We ran r²SCAN ΔSCF on HSE06 geometries on a Zr atom (bonded to 7 O at 1.96 to 2.46 Å; 2.7 Å from the defect's centre; 0.9 Å into the amorphous ZrO2 from the interface) at an O vacancy (charge +2; 2.8 Å into the amorphous ZrO2 from the interface) in a stack of amorphous ZrO<sub>2</sub> film on amorphous SiO<sub>2</sub> (remark: atoms' shifts narrowly missed their lab check; one small model of the interface; includes a wider rearrangement of the stack; atoms move off their sites) and found that its ΔE<sub>B</sub>(Zr 3d) relative to the same atom in the defect-free system is 0.80 eV.
We ran HSE06 ΔSCF on a Zr atom (bonded to 7 O at 2.10 to 2.27 Å; 2.8 Å from the defect's centre; 4.1 Å into the orthorhombic Hf0.5Zr0.5O2 from the interface) at interstitial H (charge +1; 3.9 Å into the orthorhombic Hf0.5Zr0.5O2 from the interface) in a stack of amorphous SiO<sub>2</sub> with an orthorhombic Hf<sub>0.5</sub>Zr<sub>0.5</sub>O<sub>2</sub>(100) overlayer (remark: atoms' shifts narrowly missed their lab check; one small model of the interface; the alloy is an ordered stand-in) and found that its ΔBE Zr 3d vs. the mean reference line in pristine orthorhombic Hf<sub>0.5</sub>Zr<sub>0.5</sub>O<sub>2</sub> is 0.33 eV.
We ran PBEsol ΔSCF on r²SCAN geometries on a pair made of a substitutional Zr impurity at the Ga site and H in an interstitial position (Zr<sub>Ga</sub>–H<sub>i</sub>) in monoclinic Ga<sub>2</sub>O<sub>3</sub> (charge 0, on the Ga site with 6 O at 1.94 to 2.07 Å, atom: Zr with 1 H at 2.03 Å and 6 O at 2.05 to 2.29 Å, part of the defect) (remark: such values missed their lab check, which had only other elements) and found that its Zr 3d binding energy minus that of zirconium substituting for gallium in charge state +1 is -0.82 eV.
We ran r²SCAN ΔSCF on a pair made of a substitutional Ta impurity at the Zr site and a vacant O site (Ta<sub>Zr</sub>–Va<sub>O</sub>) in m-ZrO<sub>2</sub> (charge +1, on the O site with 4 Zr at 2.15 to 2.27 Å, atom: Zr with 6 O at 2.05 to 2.25 Å, 2.2 Å from the defect) (remark: such values missed their lab check, which had only other elements) and found that its change in zirconium 3d binding energy from its perfect-crystal value is -0.67 eV, its initial-state component of the zirconium 3d XPS chemical shift, referenced to the defect-free host is -0.13 eV and its final-state relaxation contribution to the Zr 3d BE shift from the perfect-lattice value is -0.54 eV.